DFT results

compound, system, method, remark, result
aqueous-phase scission of the hafnium–oxygen bond in Hf(OH)3-OHf(OH)3 (a molecular model for HfO2) by the HF2⁻ ion, "4 further explicit waters, etchant at 1 mol/L, a path on which the metal first binds the new group", PBE0-D3(BJ)/SMD//B3LYP-D4, "this method missed its lab check; includes the metal's uptake of water; the metal may hold too few waters; forms with a further bridge, which can be much lower, were left out", "ΔGRC relative to isolated reactants (T = 25 °C) -91.6 kJ mol⁻¹; G(TS1) − G(separated reactants) for Hf–F formation at 25 °C -49.7 kJ mol⁻¹; ΔG for forming the first intermediate, with the bond unbroken and a new non-water ligand on the metal, from the separate reactants at 25 °C -122.6 kJ mol⁻¹; ΔG_TS2 relative to the free reactants (Hf-F bond forming, T = 25 °C) -81.9 kJ mol⁻¹; Gibbs energy of the 2nd intermediate with respect to the infinitely separated reactants at 25 °C (bond retained, new group other than water coordinated to the metal) -150.3 kJ mol⁻¹; ΔG(separated reactants → Hf-O cleavage TS3) at 25 °C -95.7 kJ mol⁻¹"
"bare Si0.5Ge0.5(100), with buckled dimers (p(2×2))", "surface Ge atom (bonded to 2 Ge and Si, and to W of the adsorbate; 0.5 Å below the adsorbate-free surface's top heavy atom) beside reacted WF6 (split into F5W (on Ge and Si) and F (on Si)), coverage 0.82 per nm²", PBEsol ΔSCF on r2SCAN+rVV10 geometries, "its lab check passed, but had no case like this; one random arrangement of the alloy; a 3p hole stands in for the 3d one; other products may be lower; less sure, as electrons probably drifted into a level that the hole pulls down", BE(Ge 3d5/2) relative to E_vac of the surface prior to adsorption (single-line experimental calibration) 34.08 eV; EB(Ge 3d5/2) − EB(substrate Ge 3d5/2) 0.15 eV
amorphous 2:1:3 indium-gallium-zinc oxide, "Zn atom (bonded to 4 O; 2.61 Å from the defect) (the higher in coupling of 2 such) at an O vacancy holding two H (charge +2; as one H on metal and a hydroxyl; the missing O was bonded to 3 In and 1 Zn; nearest metals In at 2.0 Å, Zn at 2.3 Å, In at 2.4 Å, In at 2.8 Å and Zn at 2.8 Å)", r2SCAN, "such values missed their lab check; a learned potential made the glass; the sign means little, as η is near 1", ⁶⁷Zn NMR quadrupolar coupling parameter C_Q 29.9 MHz; asymmetry parameter of the nuclear quadrupole interaction 0.98
polar orthorhombic (Pca21) Hf0.25Zr0.75O2 with Al on 12.5% of the cation sites and compensating vacancies on 3.12% of the O sites, "stress-free, one quasi-random Zr21Hf7Al4O62 cell", LDA, not checked against measurements; a more distorted form of the stress-free polar phase is lower, unit-cell edge length a 5.168 Å; cell length b 4.975 Å; lattice parameter c 5.014 Å
"hydroxylated wurtzite ZnO(10-10) with 3.0 terminal OH, 3.0 bridging OH and 3.0 H2O per nm²", "C atom (in C4H12NSi; bonded to 3 H and C; one of 2 alike) of the adsorbed product of the step O-H* + SiH2(NEt2)2 → O-SiH2(NEt2)* + HNEt2, coverage 0.75 per nm²", PBEsol ΔSCF on r2SCAN+rVV10 geometries, not checked against measurements; the product may have lower forms, C 1s binding energy shift vs. C bonded to 3 H and C in gas-phase BDEAS -0.87 eV
Mo((CH3)3CN)2Cl2* → Mo(CH3C(CH2)(CH3)N)((CH3)3CN)Cl2* + H* on Mo(110) with 6.8 Cl nm⁻² preadsorbed, 1.75 nm² cell, harmonic transition-state theory on optB88-vdW//rev-vdW-DF2, "the same calculation in rev-vdW-DF2 missed its lab check on clean surfaces' barriers; may be too fast, as any rise to the separated fragments isn't counted", "log10(reaction probability per collision from the gas) at 300 °C, site blocking by the layer ignored -0.3"
a-Ru36Al24C40, melt-quenched, PBEsol, some light atoms bonded to each other; not fully relaxed; a learned potential made the glass, ρ 6.68 g cm⁻³
amorphous In-Ga-Zn oxide (In:Ga:Zn = 2:3:1), "O atom (bonded to 1 In and 2 Ga; 3.92 Å from the defect) at an O vacancy with one H 2.9 Å away (charge -1; as H on metal; the missing O was bonded to 2 In and 2 Ga; the metals nearest to the vacant site are Zn at 0.9 Å, In at 2.2 Å, In at 2.4 Å, Ga at 2.6 Å and Zn at 3.4 Å)", LAK on r2SCAN geometries, "such values missed their lab check; a learned potential made the glass; metals trap two of the electrons, and in HSE06 such forms are almost never as stable as charge +1", ¹⁷O NMR quadrupolar coupling parameter C_Q 4.25 MHz
polar orthorhombic (Pca21) ZrO2 with Mg on 6.25% of the cation sites and Nb on 12.5% of the cation sites, "stress-free, one quasi-random Zr26Nb4Mg2O64 cell", r2SCAN+rVV10, -, volume per cation 33.43 Å³; mean polar displacement of the anions from their fluorite sites 0.276 Å
adsorbate-free Co(0001), "surface Co atom (bonded to H and 9 Co, and to Ge of the adsorbate; 0.1 Å above the adsorbate-free surface's top heavy atom; one of 2 alike) beside the adsorbed product of the step GeH4 → GeH3* + H*, coverage 1.19 per nm²", RPBE ΔSCF on r2SCAN+rVV10 geometries, "its lab check passed, but had no case like this; its calibration, in a metal, may not carry over; the product may have lower forms; about the mean of a spin-split line", "Co 2p3/2 BE (vs. EF, one-point calibration to experiment) 778.28 eV"
"ZrO2 in the tetragonal P42/nmc structure with Sc replacing 12.5% of the cations, charge-balanced by vacancies on 3.12% of the O sites", "clamped to the polar phase's (001) plane at 0% biaxial strain, in its own lowest orientation, one quasi-random Zr28Sc4O62 cell", HSE06 on r2SCAN+rVV10 geometries, not checked against measurements, "highest occupied electronic level measured from that of the polar Pca2_1 film, with energies lined up at the anions -0.15 eV; anion-aligned conduction band edge, with the polar Pca21 film's conduction band edge as zero 0.32 eV"
"oxidation of the Si-Ge bond of SiH2(OH)-GeH3, a molecular model of SiGe, by CH₃C(O)OOH with HF in aqueous solution", "3 further explicit waters, etchant at 1 mol/L, its parts already together, multistep oxidation", ωB97M-V/C-PCM//B3LYP-D4, this method missed its lab check, "ΔGRC relative to isolated reactants (T = 25 °C) 31.5 kJ mol⁻¹; Gibbs energy change at 25 °C on going from the separated reactants to transition state 1 (Si-F formation accompanied by 5 H transfers) 76.2 kJ mol⁻¹; G(first intermediate, adduct) − G(separated reactants) at 25 °C 13.3 kJ mol⁻¹; Gibbs energy change from the separated reactants to transition state 2 (formation of the Si–O bond accompanied by hydrogen transfer) at 25 °C 75.1 kJ mol⁻¹; G(INT2, adduct) − G(separated reactants) at 25 °C 73.5 kJ mol⁻¹; Gibbs energy of the third transition state relative to the separated reactants (Ge-O forms, Si-Ge breaks and O-O breaks, 25 °C) 92.5 kJ/mol"
amorphous oxide of In and Ga in the atomic ratio 1:5, "O atom (neighbours Ga at 1.84 Å (which has 4 O), Ga at 1.88 Å (4 O), In at 2.15 Å (4 O); 3.6 Å from the defect) at an O vacancy holding one H (charge -1; as H on metal; the missing O was bonded to 1 In and 2 Ga; nearest metals Ga at 1.4 Å, Ga at 1.6 Å, In at 2.4 Å, Ga at 2.8 Å and Ga at 3.4 Å)", LAK on r2SCAN geometries, "such values missed their lab check; a learned potential made the glass; metals trap two of the electrons, and in HSE06 such forms are almost never as stable as charge +1", ¹⁷O NMR quadrupolar coupling parameter C_Q 4.84 MHz; asymmetry parameter of the nuclear quadrupole interaction 0.89
Mn substituting for Al at the Σ9 (221)[1-10] symmetric tilt grain boundary in CsCl-type RuAl, "substituting on the most open Al site, one solute atom per 0.80 nm²", r2SCAN, not checked against measurements, E_seg relative to a substitutional site in bulk RuAl (negative if bound) 0.01 eV
an O vacancy with added H near the interface of amorphous HfO2 on amorphous SiO2, 2.7 Å into the amorphous HfO2 from interface 1, HISS, one site in one model; a metastable level in HSE06; includes a wider rearrangement of the stack; the same calculation in HSE06 missed its lab check, "ε(0/-1) − E_VBM, a-HfO2 5.06 eV"
HCOOH(a) → HCO(a) + OH(a) on chlorine-precovered ruthenium (0001) at 5.9 Cl nm⁻², 1.02 nm² cell, harmonic transition-state theory on optB88-vdW//rev-vdW-DF2, "the same calculation in rev-vdW-DF2 missed its lab check on clean surfaces' barriers; the barrier may be too high, as the path starts above the reactants' lowest state", log10 kf(200 °C) in s⁻¹ 3.2; log10 kf(300 °C) in s⁻¹ 4.7; log10 kf(400 °C) in s⁻¹ 5.8; log10 of the reverse reaction rate per site in s⁻¹ at unit coverages and 300 °C 5.7